Simulation summary

PET-OMat-S (machine-learned potential) gives Ga2AlAs3 [P31m] an elastic constant C44 of 32.89 GPa, a Poisson's ratio (Hill average) of 0.240, a Vickers hardness (empirical estimate) of 5.866 GPa, a longitudinal speed of sound in a polycrystal of 4.984 km/s, a transverse speed of sound in a polycrystal of 2.917 km/s and an elastic Debye temperature of 335.2 K.

MACE-MPA-0 (machine-learned potential) predicts that NbSi₄C₅ [P3m1] (remark: doubtful: the cell is unstable against strain in DFT) has an elastic constant C44 of 80.84 GPa, a Poisson's ratio (Hill average) of 0.274, a longitudinal speed of sound in a polycrystal of 9.277 km/s, a transverse speed of sound in a polycrystal of 5.178 km/s and an elastic Debye temperature of 763.6 K.

PET-MAD-S 1.6 (machine-learned potential) gives the Ti-Mo-Ru compound TiMo₂Ru [I4/mmm] an elastic constant C44 of 71.30 GPa, a Poisson's ratio (Hill average) of 0.292, a longitudinal speed of sound in a polycrystal of 5.602 km/s, a transverse speed of sound in a polycrystal of 3.035 km/s and an elastic Debye temperature of 406.2 K.

PET-OMat-S (machine-learned potential) predicts that yttrium cobalt palladium carbide (Y₂CoPdC) [P4/mmm] has an elastic constant C44 of 28.36 GPa, a Poisson's ratio (Hill average) of 0.303, a longitudinal speed of sound in a polycrystal of 5.210 km/s, a transverse speed of sound in a polycrystal of 2.771 km/s and an elastic Debye temperature of 353.0 K.

PET-OMAD-S (machine-learned potential) predicts that Ga3Al5As4Bi4 [R3m] has an elastic constant C44 of 22.73 GPa, a Poisson's ratio (Hill average) of 0.293, a longitudinal speed of sound in a polycrystal of 3.807 km/s, a transverse speed of sound in a polycrystal of 2.059 km/s and an elastic Debye temperature of 227.7 K.

PET-OMAD-S (machine-learned potential) gives rubidium rhodium selenide (RbRhSe₂) [R3m] an elastic constant C44 of 26.33 GPa, a Poisson's ratio (Hill average) of 0.290, a longitudinal speed of sound in a polycrystal of 3.949 km/s, a transverse speed of sound in a polycrystal of 2.149 km/s and an elastic Debye temperature of 249.5 K.

Stillinger-Weber (force field) gives Zn3Se2Te [P3m1] an elastic constant C44 of 25.52 GPa, a Poisson's ratio (Hill average) of 0.316, a longitudinal speed of sound in a polycrystal of 4.729 km/s, a transverse speed of sound in a polycrystal of 2.451 km/s and an elastic Debye temperature of 280.3 K.

EAM (force field) predicts that the Ti-Ag-Al compound TiAgAl₅ [P4/mmm] has an elastic constant C44 of 33.55 GPa, a Poisson's ratio (Hill average) of 0.362, a longitudinal speed of sound in a polycrystal of 5.675 km/s, a transverse speed of sound in a polycrystal of 2.636 km/s and an elastic Debye temperature of 334.3 K.